gaseous Mo(EtCp)2, name: bis(ethylcyclopentadienyl)molybdenum | r²SCAN-D4//ωB97X-D3(BJ) (remark: not checked against measurements) | vertical electron affinity 0.32 eV | adiabatic electron affinity 0.53 eV | anion vertical detachment energy 0.66 eV
gaseous TiCl(NMe2), name: chloro(dimethylamido)titanium | CCSD(T)//ωB97X-D3(BJ) (remark: not checked against measurements; spin-contaminated) | vertical electron affinity 0.68 eV
gaseous IrHCl, name: chlorohydridoiridium | CCSD(T)//ωB97X-D3(BJ) (remark: not checked against measurements; not a one-electron transition, so may not be a spectrum's first strong band) | vertical electron affinity 1.75 eV
gaseous SnFI3, name: fluorotriiodotin | CCSD(T)//ωB97X-D3(BJ) (remark: not checked against measurements; probably a little low, as the bonds to iodine come out too short) | vertical electron affinity 1.57 eV | anion vertical detachment energy 3.11 eV